Calculated properties

formula; symmetry; system; theory; remark; result
monoclinic SnSi₄O₉; C2, No. 5; -; DSH; -; calculated min. direct gap 5.827 eV
monoclinic PbSiGe₂; C2/m, No. 12; +3% uniaxial deformation along [010], cell otherwise fixed; r²SCAN; -; "N(E) within ~0.2 eV of EF 0.053 states/eV per atom; E_strained − E_unstrained 7.584 meV/atom; σ_uniaxial (tensile > 0) 3.010 GPa"
tetragonal Ba₂Sc₂O₅; P4/mmm, No. 123; at a pressure of 3 GPa; LAK; -; calculated bandgap 1.92 eV
tetragonal In₄N₂PAs; I4̄, No. 82; -; vdW-DF2; -; average volume per atom 22.9 Å³ per atom
VMo5Ni2; P-4m2; -; GGA-PBEsol; -; calculated bandgap 0.00 eV
MgGe2S2Se; Immm; -; HSE06; -; formation energy per atom -0.55 eV atom⁻¹
rhombohedral Cs₃AuC₄N₄; R3c, No. 161; -; r²SCAN+SOC; doubtful; hole effective mass (harmonic mean over directions) 4.863 m₀
rhombohedral Na₂Li₂CaP₂; R3̄m, No. 166; -; SG4; doubtful; "mean electronic dielectric constant ε∞ 8.034; isotropically averaged refractive index n(λ → ∞) 2.834"
monoclinic MgAl₂SeS₃; Cm, No. 8; -; LDA; -; formation energy per atom -1.19 eV atom⁻¹
Au2CdSnSeTe3; Cm; -; GGA-PBEsol; -; formation energy per atom -0.13 eV atom⁻¹
orthorhombic HfCoZn; Cmcm, No. 63; +1.5% uniaxial deformation along [100], cell otherwise fixed; HSE06; without LO-TO splitting; highest optical phonon frequency at Γ 260 cm⁻¹
In2CdF4; I4/mmm; -; LDA; without LO-TO splitting; highest optical phonon frequency at Γ 377 cm⁻¹
tetragonal LaHfIr₂; P4/mmm, No. 123; -; PET-OMat-S (machine-learned potential); without LO-TO splitting; highest optical phonon frequency at Γ 177 cm⁻¹
CsCaN3O6; R3; -; GGA-PBEsol; -; "minimum optical phonon frequency ω_min at the Γ point (imaginary modes negative) 64.40 cm⁻¹; mean electronic dielectric constant ε∞ 2.653; isotropically averaged refractive index n(λ → ∞) 1.629; Δn (ne − no) 0.015"
monoclinic InGaAl₄P₂Bi₄; Cm, No. 8; -; HSE06; -; formation energy per atom -0.17 eV atom⁻¹
orthorhombic HfNb₅; Cmmm, No. 65; at a pressure of 7.5 GPa; vdW-DF-cx; -; N(E) within ~0.2 eV of EF 1.415 states/eV per atom